Computed values

Within PET-MAD-S 1.6 (machine-learned potential), Hf3Ti4C7 (R-3m) is found to have an elastic stiffness constant C44 of 182.5 GPa and an isotropic Poisson ratio (VRH) of 0.189.

Mg2SeTe (P3m1) was studied in DFT (PBEsol), where its elastic stiffness constant C44 equals 11.30 GPa, its isotropic Poisson ratio (VRH) equals 0.360, its longitudinal wave speed cL in a polycrystal equals 4.013 km s⁻¹, its transverse wave speed cT in a polycrystalline solid equals 1.875 km s⁻¹ and its Debye temperature from elastic constants equals 203.2 K.

Within r2SCAN meta-GGA, Sc2CF2 MXene (P-3m1) is found to have an elastic stiffness constant C44 of 57.00 GPa, an isotropic Poisson ratio (VRH) of 0.184, a longitudinal wave speed cL in a polycrystal of 6.246 km s⁻¹, a transverse wave speed cT in a polycrystalline solid of 3.887 km s⁻¹ and a Debye temperature from elastic constants of 548.7 K.

HfIrRhSn (I-4m2) was studied in HSE06 hybrid DFT, where its elastic stiffness constant C44 equals 89.44 GPa and its isotropic Poisson ratio (VRH) equals 0.308.

Within PET-OMat-S (machine-learned potential), WMo2Co2 (I4mm) is found to have an elastic stiffness constant C44 of 83.51 GPa, an isotropic Poisson ratio (VRH) of 0.348, a longitudinal wave speed cL in a polycrystal of 5.375 km s⁻¹, a transverse wave speed cT in a polycrystalline solid of 2.594 km s⁻¹ and a Debye temperature from elastic constants of 362.1 K.

La3Cu2Zn7 (C2/m) was studied in MACE-MPA-0 (machine-learned potential), where its elastic stiffness constant C44 equals 32.93 GPa, its isotropic Poisson ratio (VRH) equals 0.309, its longitudinal wave speed cL in a polycrystal equals 3.658 km s⁻¹, its transverse wave speed cT in a polycrystalline solid equals 1.922 km s⁻¹ and its Debye temperature from elastic constants equals 239.0 K.

Zr6PtPd (I4/mmm) was studied in MACE-MPA-0 (machine-learned potential), where its elastic stiffness constant C44 equals 67.59 GPa, its isotropic Poisson ratio (VRH) equals 0.349, its longitudinal wave speed cL in a polycrystal equals 4.690 km s⁻¹, its transverse wave speed cT in a polycrystalline solid equals 2.260 km s⁻¹ and its Debye temperature from elastic constants equals 274.9 K.

Hf5Co4Pd (P4/mmm) was studied in PET-OMat-S (machine-learned potential), where its elastic stiffness constant C44 equals 46.47 GPa, its isotropic Poisson ratio (VRH) equals 0.357, its longitudinal wave speed cL in a polycrystal equals 4.038 km s⁻¹, its transverse wave speed cT in a polycrystalline solid equals 1.901 km s⁻¹ and its Debye temperature from elastic constants equals 251.7 K.

Pd4NiIn5 (P4/mmm) was studied in PET-OMat-S (machine-learned potential), where its elastic stiffness constant C44 equals 47.73 GPa, its isotropic Poisson ratio (VRH) equals 0.365, its longitudinal wave speed cL in a polycrystal equals 3.838 km s⁻¹, its transverse wave speed cT in a polycrystalline solid equals 1.768 km s⁻¹ and its Debye temperature from elastic constants equals 228.1 K.

Within PET-OMat-S (machine-learned potential), TiNi2Si6 (P-3m1) is found to have an elastic stiffness constant C44 of 75.19 GPa, an isotropic Poisson ratio (VRH) of 0.298, a longitudinal wave speed cL in a polycrystal of 6.971 km s⁻¹, a transverse wave speed cT in a polycrystalline solid of 3.740 km s⁻¹ and a Debye temperature from elastic constants of 511.4 K.

Within MACE-MPA-0 (machine-learned potential), IrRh2NiAl4 (R-3m) (remark: doubtful: the cell is unstable against strain in DFT) is found to have an elastic stiffness constant C44 of 65.12 GPa, an isotropic Poisson ratio (VRH) of 0.325, a longitudinal wave speed cL in a polycrystal of 5.914 km s⁻¹, a transverse wave speed cT in a polycrystalline solid of 3.013 km s⁻¹ and a Debye temperature from elastic constants of 424.0 K.

Within EAM (force field), Ti3MoCo2 (P4/mmm) is found to have an elastic stiffness constant C44 of 87.33 GPa, an isotropic Poisson ratio (VRH) of 0.334, a longitudinal wave speed cL in a polycrystal of 5.616 km s⁻¹, a transverse wave speed cT in a polycrystalline solid of 2.807 km s⁻¹ and a Debye temperature from elastic constants of 379.2 K.

Ti4FePd3 (P4/mmm) was studied in PET-OMat-S (machine-learned potential), where its elastic stiffness constant C44 equals 54.57 GPa, its isotropic Poisson ratio (VRH) equals 0.363, its longitudinal wave speed cL in a polycrystal equals 5.211 km s⁻¹, its transverse wave speed cT in a polycrystalline solid equals 2.414 km s⁻¹ and its Debye temperature from elastic constants equals 328.2 K.

Within PET-OMat-S (machine-learned potential), alpha-Pt2Si is found to have an elastic stiffness constant C44 of 54.15 GPa, an isotropic Poisson ratio (VRH) of 0.369, a longitudinal wave speed cL in a polycrystal of 4.396 km s⁻¹, a transverse wave speed cT in a polycrystalline solid of 2.004 km s⁻¹ and a Debye temperature from elastic constants of 268.4 K.

Ca4Ag2Ga (R-3m) was studied in MACE-MPA-0 (machine-learned potential), where its elastic stiffness constant C44 equals 16.85 GPa, its isotropic Poisson ratio (VRH) equals 0.257, its longitudinal wave speed cL in a polycrystal equals 3.645 km s⁻¹, its transverse wave speed cT in a polycrystalline solid equals 2.085 km s⁻¹ and its Debye temperature from elastic constants equals 225.1 K.

Within PET-MAD-S 1.6 (machine-learned potential), Mg6RhAg2 (P-3m1) is found to have an elastic stiffness constant C44 of 21.23 GPa, an isotropic Poisson ratio (VRH) of 0.313, a longitudinal wave speed cL in a polycrystal of 4.475 km s⁻¹, a transverse wave speed cT in a polycrystalline solid of 2.335 km s⁻¹ and a Debye temperature from elastic constants of 295.8 K.

Within MACE-MPA-0 (machine-learned potential), CoAgCu5 (R3m) is found to have an elastic stiffness constant C44 of 37.66 GPa, an isotropic Poisson ratio (VRH) of 0.339, a longitudinal wave speed cL in a polycrystal of 4.585 km s⁻¹, a transverse wave speed cT in a polycrystalline solid of 2.264 km s⁻¹ and a Debye temperature from elastic constants of 323.1 K.

Ta4Ru (I4/m) was studied in PET-MAD-S 1.6 (machine-learned potential), where its elastic stiffness constant C44 equals 88.00 GPa, its isotropic Poisson ratio (VRH) equals 0.288, its longitudinal wave speed cL in a polycrystal equals 4.172 km s⁻¹, its transverse wave speed cT in a polycrystalline solid equals 2.275 km s⁻¹ and its Debye temperature from elastic constants equals 293.7 K.

Mo2Ru5 (R-3m) was studied in PET-OMat-S (machine-learned potential), where its elastic stiffness constant C44 equals 113.7 GPa, its isotropic Poisson ratio (VRH) equals 0.298, its longitudinal wave speed cL in a polycrystal equals 6.227 km s⁻¹, its transverse wave speed cT in a polycrystalline solid equals 3.340 km s⁻¹ and its Debye temperature from elastic constants equals 456.5 K.

Fe5Pt4Pd (P4/mmm) was studied in PET-OMat-S (machine-learned potential), where its elastic stiffness constant C44 equals 179.7 GPa, its isotropic Poisson ratio (VRH) equals 0.179, its longitudinal wave speed cL in a polycrystal equals 4.853 km s⁻¹, its transverse wave speed cT in a polycrystalline solid equals 3.034 km s⁻¹ and its Debye temperature from elastic constants equals 422.8 K.

Cd5SSeTe3 (R3m) was studied in PET-OMat-S (machine-learned potential), where its elastic stiffness constant C44 equals 12.18 GPa, its isotropic Poisson ratio (VRH) equals 0.336, its longitudinal wave speed cL in a polycrystal equals 3.279 km s⁻¹, its transverse wave speed cT in a polycrystalline solid equals 1.629 km s⁻¹ and its Debye temperature from elastic constants equals 169.8 K.

Hf3RhPd2Al3 (P-62m) was studied in PET-OMAD-S (machine-learned potential), where its elastic stiffness constant C44 equals 82.03 GPa, its isotropic Poisson ratio (VRH) equals 0.345, its longitudinal wave speed cL in a polycrystal equals 4.537 km s⁻¹, its transverse wave speed cT in a polycrystalline solid equals 2.209 km s⁻¹ and its Debye temperature from elastic constants equals 287.9 K.

FeCo4 (R-3m) was studied in SevenNet-l3i5 (machine-learned potential), where its elastic stiffness constant C44 equals 55.00 GPa, its isotropic Poisson ratio (VRH) equals 0.362, its longitudinal wave speed cL in a polycrystal equals 5.052 km s⁻¹, its transverse wave speed cT in a polycrystalline solid equals 2.353 km s⁻¹ and its Debye temperature from elastic constants equals 357.4 K.

Within r2SCAN meta-GGA, LiYS2 (I41/amd) is found to have an elastic stiffness constant C44 of 34.40 GPa, an isotropic Poisson ratio (VRH) of 0.223, a longitudinal wave speed cL in a polycrystal of 5.845 km s⁻¹, a transverse wave speed cT in a polycrystalline solid of 3.491 km s⁻¹ and a Debye temperature from elastic constants of 419.6 K.

Within PET-OMat-S (machine-learned potential), Zr3Ni2PdAl3 (P-62m) is found to have an elastic stiffness constant C44 of 78.73 GPa, a highest zone-center phonon frequency of the computed cell of 330.5 cm-1, an isotropic Poisson ratio (VRH) of 0.345, a longitudinal wave speed cL in a polycrystal of 5.405 km s⁻¹, a transverse wave speed cT in a polycrystalline solid of 2.629 km s⁻¹ and a Debye temperature from elastic constants of 343.9 K.

Nb5VW4 (P4/mmm) was studied in SevenNet-0 (machine-learned potential), where its elastic stiffness constant C44 equals 28.94 GPa, its isotropic Poisson ratio (VRH) equals 0.428, its longitudinal wave speed cL in a polycrystal equals 4.774 km s⁻¹, its transverse wave speed cT in a polycrystalline solid equals 1.692 km s⁻¹ and its Debye temperature from elastic constants equals 223.3 K.

BaIr2BAs (I4mm) was studied in PET-OMAD-S (machine-learned potential), where its elastic stiffness constant C44 equals 41.61 GPa, its isotropic Poisson ratio (VRH) equals 0.248, its longitudinal wave speed cL in a polycrystal equals 3.936 km s⁻¹, its transverse wave speed cT in a polycrystalline solid equals 2.277 km s⁻¹ and its Debye temperature from elastic constants equals 282.2 K.

AgAl7 (R-3m) was studied in EAM (force field), where its elastic stiffness constant C44 equals 25.28 GPa, its isotropic Poisson ratio (VRH) equals 0.354, its longitudinal wave speed cL in a polycrystal equals 5.695 km s⁻¹, its transverse wave speed cT in a polycrystalline solid equals 2.708 km s⁻¹ and its Debye temperature from elastic constants equals 355.4 K.

Within MACE-MPA-0 (machine-learned potential), RhPt2Cu4Ni (I4/mmm) is found to have an elastic stiffness constant C44 of 101.4 GPa, a highest zone-center phonon frequency of the computed cell of 236.9 cm-1, an energy of mixing ΔE_mix (reference states: RhPt2Cu5 and RhPt2Ni5, both in space group I4/mmm) of 40.69 meV/atom, an isotropic Poisson ratio (VRH) of 0.333, a longitudinal wave speed cL in a polycrystal of 4.460 km s⁻¹ and a transverse wave speed cT in a polycrystalline solid of 2.232 km s⁻¹.

La2RhPt3Si4 (P-4m2) was studied in DFT (PBEsol), where its elastic stiffness constant C44 equals 83.82 GPa and its isotropic Poisson ratio (VRH) equals 0.362.

VZn2Ga (P4/mmm) was studied in PET-OMat-S (machine-learned potential), where its elastic stiffness constant C44 equals 74.47 GPa, its isotropic Poisson ratio (VRH) equals 0.259, its longitudinal wave speed cL in a polycrystal equals 5.206 km s⁻¹, its transverse wave speed cT in a polycrystalline solid equals 2.971 km s⁻¹ and its Debye temperature from elastic constants equals 405.8 K.

BaRuPtO6 (P312) was studied in MACE-MPA-0 (machine-learned potential), where its elastic stiffness constant C44 equals 26.10 GPa, its isotropic Poisson ratio (VRH) equals 0.341, its longitudinal wave speed cL in a polycrystal equals 4.526 km s⁻¹, its transverse wave speed cT in a polycrystalline solid equals 2.225 km s⁻¹ and its Debye temperature from elastic constants equals 296.0 K.